First-principles data

At the r2SCAN + spin-orbit coupling level, orthorhombic CsSr₂PaO₅ [Immm] shows a r2SCAN gap with the coupling of 3.45 eV. At the r2SCAN + spin-orbit coupling level, monoclinic C₄H₃Cl₂NS [P2₁/c] shows a r2SCAN gap with the coupling of 3.33 eV.